When TiAl2 (space group P6422) is calculated with HSE06, the ΔHf is -0.1 eV atom⁻¹. When Sn₂MoZrS₈ (space group C2/m) is calculated with PBEsol, the ΔHf is -0.7 eV atom⁻¹. When Zr₃C₂ (space group P4/mbm) is calculated with LDA (remark: doubtful: it includes the strain energy of another functional's geometry), the ΔHf is -0.3 eV atom⁻¹. We ran PET-OMat-S (machine-learned potential) on ordered Zn₀.₂₅Cd₀.₇₅S (space group Pm) and found that its ΔHf is -0.7 eV atom⁻¹. When TiTe2 (space group Pa-3) is calculated with PET-OMat-S (machine-learned potential) (remark: doubtful: it includes the strain energy of another functional's geometry), the ΔHf is -0.4 eV atom⁻¹. Experiment gives TiTe2 (P-3m1) a formation enthalpy of -50.9 kcal/mol. We ran rev-vdW-DF2 on BSe (space group P63/mmc) and found that its ΔHf is 1.0 eV atom⁻¹. We ran AM05 on CuHg₅Ag (space group I4mm) (remark: doubtful: it includes the strain energy of another functional's geometry) and found that its ΔHf is 0.0 eV atom⁻¹. When MgPd4Zn2Ga (space group Cmmm) is calculated with BEEF-vdW (remark: doubtful: it includes the strain energy of another functional's geometry), the ΔHf is -0.6 eV atom⁻¹. We ran r²SCAN on Cu₇Co₂ (space group P3̄1m) (remark: doubtful: it includes the strain energy of another functional's geometry) and found that its ΔHf is 0.1 eV atom⁻¹. We ran HSE06 on Pd₈Ta (space group I4/mmm) and found that its ΔHf is -0.4 eV atom⁻¹. We ran r2SCAN+rVV10 on Co₂SSe₂ (space group R3̄m) (remark: doubtful: it includes the strain energy of another functional's geometry) and found that its ΔHf is -0.3 eV atom⁻¹. We ran r²SCAN on Cu₄Ni₅Ge₂Sb (space group P3m1) (remark: doubtful: the cells may differ in a second way, such as a distortion that only some of them made, so their differences needn't come from the stated change) and found that its ΔHf is 0.0 eV atom⁻¹.